Simulation summary

compound	symmetry	functional	result	expt.
Al4SbBi3	P-43m	r2SCAN meta-GGA	density 5.643 g/cm^3; mean nearest-neighbour distance 2.717 angstrom; cell parameter a 6.317 angstrom; average distance from the Al site to its 4 nearest neighbors 2.735 angstrom	-
LuIrF6	R-3	DFT (PBEsol)	G_Hill 16.73 GPa; Young's modulus E in the Hill approximation 32.37 GPa; C11 29.96 GPa; C12 -14.53 GPa; C13 11.09 GPa	-
ZrS2	Fd-3m	PET-OMAD-S (machine-learned potential)	enthalpy of formation -1.58 eV per atom	ZrS2 (hexagonal, P-3m1): formation enthalpy = -577.4 kJ/mol (298 K)
Ti	Fm-3m	PET-OMAD-S (machine-learned potential)	C11 87.37 GPa; C12 103.5 GPa; C44 50.33 GPa; maximum zone-centre phonon frequency ω_max of the modelled cell 190.2 cm^-1	-
TiTaCuC	R3m	r2SCAN meta-GGA	density 9.428 g/cm^3; mean nearest-neighbour distance 2.282 angstrom; cell parameter a 3.061 angstrom; lattice parameter c 19.81 angstrom; average distance from the Cu site to its 13 nearest neighbors 2.934 angstrom	-
MgLuAlO4	Imma	HSE06+BSE	BSE refractive index at 589 nm 1.905	-
GaN	Cmc21	r2SCAN meta-GGA	incompressibility 195 GPa	GaN (wurtzite, P63mc): bulk modulus = 210 GPa (Brillouin scattering)
Ti2TaNb3	Cmmm	vdW-DF-C09	cell volume per atom 17.2 Å³/atom	-